Computed values

Q: What does r²SCAN give for neutral vanadium on the manganese site in VCrMnGe [F-43m] (supercell of 32 atoms) (remark: doubtful)?
A: The density of states within about 0.4 eV of the Fermi level is 0.484 states/eV per atom, the spin polarisation near the Fermi level is -81.28 %, the net spin moment of the cell is 18 μB and the largest spin moment on one atom is 1.968 μB.

Q: What does mBEEF give for MgRuNiAl [F-43m]?
A: The density of states within about 0.4 eV of the Fermi level is 0.383 states/eV per atom.

Q: What does MS-PBEl give for Ba$_{3}$Ga$_{4}$Si$_{2}$ [C2/m] (remark: doubtful: it includes the strain energy of another functional's geometry)?
A: The formation energy is -0.46 eV/atom.

Q: What does PET-OMat-S (machine-learned potential) give for a (110) slab of WCr$_{8}$ [I4/mmm] (18.2 Å thin film)?
A: The surface energy is 3.20 J/m2.

Q: What does HSE12 give for a (110) slab of ordered PbSe$_{0.5}$Te$_{0.5}$ [P4/nmm] (9.4 Å thin film) (remark: doubtful: it includes the strain energy of another functional's geometry)?
A: The surface energy is 0.20 J/m2.

Task: estimate the TM result for Zr$_{4}$NbN$_{4}$ [I4/m].
Answer: density of states within about 0.4 eV of the Fermi level 0.353 states/eV per atom

Q: What does WC give for CuTaNbSb$_{3}$ [I2$_{1}$2$_{1}$2$_{1}$]?
A: The theoretical band gap is 0.00 eV.

Task: estimate the HSE06 result for a neutral aluminum monovacancy (V$_{Al}$) (next to 2 As and 2 Sb) in In$_{2}$Al$_{2}$AsSb$_{3}$ [P1] (32-atom supercell, elemental reference states) (remark: doubtful: it includes the strain energy of another functional's geometry).
Answer: formation energy 3.67 eV

Task: estimate the LDA result for a neutral gold monovacancy (V$_{Au}$) (site 2 of 4) in Au$_{7}$CuSn$_{8}$ [P-3m1] (48-atom supercell, elemental reference states) (remark: doubtful: it includes the strain energy of another functional's geometry).
Answer: formation energy 1.09 eV

Task: estimate the SOGGA result for the (10-11) surface of Cu2SnP2 [P-3m1] (8.8 Å film).
Answer: theoretical band gap 0.00 eV

Q: What does r²SCAN give for a tellurium-for-selenium substitution (Te$_{Se}$) in Y$_{4}$AsSe$_{3}$ [Pm-3m] (1/12 substitution)?
A: The lattice constant a is 5.801 Å, the mean distance from the doped site to its 6 nearest neighbours is 3.012 Å and the change in volume per atom is 1.450 %.

Q: What does BLYP give for the (010) surface of WSi2C3 [Imm2] (19.1 Å film)?
A: The work function is 4.96 eV.

Task: estimate the PBEsol result for ordered Hf$_{0.2}$Zr$_{0.8}$C [I4/mmm].
Answer: elastic constant C33 506.3 GPa, elastic constant C44 158.9 GPa, Poisson's ratio (Hill average) 0.207, longitudinal speed of sound in a polycrystal 7.707 km/s, transverse speed of sound in a polycrystal 4.683 km/s and elastic Debye temperature 661.6 K

Task: estimate the HISS result for YbPb [P4/mmm] (remark: doubtful).
Answer: density of states within about 0.2 eV of the Fermi level 0.294 states/eV per atom and mean Fermi velocity 11.77 10⁵ m/s

Q: What does r2SCAN+D3(BJ)-ATM give for a lithium-for-selenium substitution (Li$_{Se}$) (site 1 of 2) in GaSe [P-6m2] (1/16 substitution) (remark: doubtful)?
A: The substitution energy is 2.37 eV.

Q: What does r²SCAN give for Ti5In2N3 [R-3m]?
A: The density of states within about 0.4 eV of the Fermi level is 0.507 states/eV per atom.

Q: What does HSE06 give for Sc$_{3}$In$_{2}$AlN$_{6}$ [P2/m]?
A: The formation energy is -1.08 eV/atom.

Task: estimate the PBEsol result for a zinc-for-gallium substitution (Zn$_{Ga}$) (site 2 of 2) in CaGa$_{4}$O$_{7}$ [C2/c] (1/8 substitution).
Answer: substitution energy 3.34 eV

Task: estimate the HSE12s result for Mn$_{2}$PdN [C2/m].
Answer: largest spin moment on one atom 3.829 μB

Task: estimate the HSE06+D3(BJ) result for the neutral rhodium vacancy (VRh) in Ag2 Cl6 Rh1 [R-3] (36-site supercell, all Δμ = 0 relative to the elemental phases) (remark: doubtful: it includes the strain energy of another functional's geometry).
Answer: formation energy 4.12 eV

Q: What does PBEsol give for a neutral Mn-on-Al antisite in Al2MnWO8 [Cmmm] (48-atom cell)?
A: The net spin moment of the cell is 14.09 μB and the largest spin moment on one atom is 2.412 μB.

Task: estimate the PBEsol result for a (10-11) slab of Mn$_{2}$Bi$_{3}$ [R-3c] (8.5 Å thin film).
Answer: net magnetic moment 1.36 μB/atom

Task: estimate the r²SCAN result for the (100) surface of YFeSi [P4/nmm] (6.0 Å film).
Answer: net magnetic moment 0.72 μB/atom

Task: estimate the vdW-DF2 result for a (10-10) slab of ScCuIn [P-62m] (19.0 Å thin film) (remark: doubtful: it includes the strain energy of another functional's geometry).
Answer: surface energy 0.99 J/m2